LAK with a full core hole on r2SCAN geometries run on Ga-Zn-O in the amorphous phase (Ga:Zn at. ratio 2:1), O atom (neighbours Ga at 1.87 Å (which has 4 O), Ga at 1.87 Å (4 O), Ga at 2.07 Å (3 O); 3.14 Å from the defect) at an O vacancy (charge 0; the missing O was bonded to 3 Ga; nearest metals Ga at 1.4 Å, Ga at 1.5 Å, Ga at 2.8 Å, Ga at 3.4 Å and Ga at 3.6 Å), broadened by 1 eV, energy scale aligned to the experimental peak of ZnO (remark: not checked against measurements; a learned potential made the glass; includes a lasting rearrangement of the glass) finished: O K-edge XANES peak cross-section (only peak) = 1.29 Mb
LAK with a full core hole on r2SCAN geometries run on InGaZnO₄ in a low-density amorphous state at 4.75 g/cm³, O atom (neighbours Ga at 1.77 Å (which has 4 O), Zn at 1.94 Å (4 O), Zn at 1.96 Å (3 O)), no defects, quench #7, broadening = 1 eV, energy calibrated to expt. ZnO peak (remark: not checked against measurements; a learned potential made the glass) finished: O K-edge absorption cross section at the 1st of 2 peaks = 0.78 Mb, X-ray absorption cross-section σ at the 2nd of 2 O K-edge peaks = 0.94 Mb
r2SCAN with a full core hole run on amorphous indium gallium zinc oxide with an atomic ratio of In:Ga:Zn = 3:2:1, O atom (neighbours Ga at 1.81 Å (which has 4 O), In at 2.11 Å (5 O), In at 2.16 Å (6 O)), no defects, quench #3, broadening = 1 eV, energy calibrated to expt. ZnO peak (remark: not checked against measurements; a learned potential made the glass) finished: O K-edge absorption cross section at the 1st of 4 peaks = 1.01 Mb, X-ray absorption cross-section σ at the 2nd of 4 O K-edge peaks = 0.91 Mb, absolute height of the 3rd of 4 oxygen K-edge absorption peaks = 0.81 Mb, O K-edge XAS peak cross-section (peak 4 of 4) = 0.34 Mb
r2SCAN with a full core hole run on In-Zn-O in the amorphous phase (In:Zn at. ratio 2:1), O atom (neighbours Zn at 2.16 Å (which has 4 O), In at 2.26 Å (6 O), In at 2.32 Å (6 O), In at 2.32 Å (6 O)), no defects, quench #6, broadening = 1 eV, energy calibrated to expt. ZnO peak (remark: not checked against measurements; a learned potential made the glass) finished: O K-edge absorption cross section at the 1st of 3 peaks = 1.05 Mb, X-ray absorption cross-section σ at the 2nd of 3 O K-edge peaks = 0.77 Mb, absolute height of the 3rd of 3 oxygen K-edge absorption peaks = 0.36 Mb
r2SCAN with half a core hole run on Ga-Zn-O in the amorphous phase (Ga:Zn at. ratio 1:1), O atom (neighbours Ga at 1.84 Å (which has 4 O), Zn at 1.98 Å (4 O), Zn at 2.04 Å (4 O), Zn at 2.21 Å (4 O)), no defects, quench #1, broadening = 1 eV, energy calibrated to expt. ZnO peak (remark: not checked against measurements; a learned potential made the glass) finished: O K-edge absorption cross section at the 1st of 2 peaks = 1.23 Mb, X-ray absorption cross-section σ at the 2nd of 2 O K-edge peaks = 0.50 Mb
r2SCAN with a full core hole run on amorphous In-Zn oxide (In:Zn = 5:1), O atom (neighbours In at 2.10 Å (which has 5 O), In at 2.18 Å (5 O), In at 2.33 Å (6 O)), defect-free, quenched sample 1, rearranged to a lower form, 1 eV broadening, energy scale calibrated to ZnO's measured peak (remark: not checked against measurements; a learned potential made the glass) finished: O K-edge absorption cross section at the 1st of 3 peaks = 1.05 Mb, X-ray absorption cross-section σ at the 2nd of 3 O K-edge peaks = 0.63 Mb, absolute height of the 3rd of 3 oxygen K-edge absorption peaks = 0.38 Mb
LAK with a full core hole on r2SCAN geometries run on amorphous In-Ga-Zn oxide (In:Ga:Zn = 2:1:2), O atom (neighbours Zn at 1.92 Å (which has 4 O), Zn at 2.00 Å (4 O), In at 2.05 Å (6 O)), defect-free, quenched sample 7, 1 eV broadening, energy scale calibrated to ZnO's measured peak (remark: not checked against measurements; a learned potential made the glass) finished: O K-edge absorption cross section at the 1st of 4 peaks = 0.68 Mb, X-ray absorption cross-section σ at the 2nd of 4 O K-edge peaks = 0.67 Mb, absolute height of the 3rd of 4 oxygen K-edge absorption peaks = 0.66 Mb, O K-edge XAS peak cross-section (peak 4 of 4) = 0.54 Mb
LAK with a full core hole on r2SCAN geometries run on amorphous indium gallium zinc oxide with an atomic ratio of In:Ga:Zn = 5:1:6, O atom (neighbours In at 2.02 Å (which has 5 O), In at 2.08 Å (5 O), In at 2.17 Å (6 O), In at 2.58 Å (6 O)), no defects, quench #6, broadening = 1 eV, energy calibrated to expt. ZnO peak (remark: not checked against measurements; a learned potential made the glass) finished: O K-edge absorption cross section at the 1st of 2 peaks = 0.80 Mb, X-ray absorption cross-section σ at the 2nd of 2 O K-edge peaks = 0.79 Mb
r2SCAN with half a core hole run on Ga-Zn-O in the amorphous phase (Ga:Zn at. ratio 5:1), O atom (neighbours Ga at 1.91 Å (which has 4 O), Zn at 2.03 Å (4 O), Ga at 2.13 Å (5 O), Ga at 2.21 Å (5 O); 3.1 Å from the defect) at an O vacancy (charge +2; the missing O was bonded to 2 Ga and 1 Zn; nearest metals Zn at 2.2 Å, Ga at 2.4 Å, Ga at 2.9 Å, Zn at 3.3 Å and Ga at 3.3 Å), broadened by 1 eV, energy scale aligned to the experimental peak of ZnO (remark: not checked against measurements; a learned potential made the glass; includes a lasting rearrangement of the glass) finished: O K-edge absorption cross section at the 1st of 3 peaks = 1.45 Mb, X-ray absorption cross-section σ at the 2nd of 3 O K-edge peaks = 0.87 Mb, absolute height of the 3rd of 3 oxygen K-edge absorption peaks = 0.87 Mb
LAK with a full core hole on r2SCAN geometries run on amorphous In-Zn oxide (In:Zn = 1:2), O atom (neighbours Zn at 1.97 Å (which has 4 O), Zn at 1.99 Å (4 O), Zn at 2.09 Å (4 O), In at 2.16 Å (5 O)), defect-free, quenched sample 4, 1 eV broadening, energy scale calibrated to ZnO's measured peak (remark: not checked against measurements; a learned potential made the glass) finished: O K-edge absorption cross section at the 1st of 2 peaks = 0.86 Mb, X-ray absorption cross-section σ at the 2nd of 2 O K-edge peaks = 0.85 Mb
LAK with a full core hole on r2SCAN geometries run on amorphous indium gallium zinc oxide with an atomic ratio of In:Ga:Zn = 1:2:1, O atom (neighbours Ga at 1.85 Å (which has 4 O), In at 2.10 Å (6 O), In at 2.11 Å (6 O)), no defects, quench #6, broadening = 1 eV, energy calibrated to expt. ZnO peak (remark: not checked against measurements; a learned potential made the glass) finished: O K-edge absorption cross section at the 1st of 2 peaks = 1.05 Mb, X-ray absorption cross-section σ at the 2nd of 2 O K-edge peaks = 0.70 Mb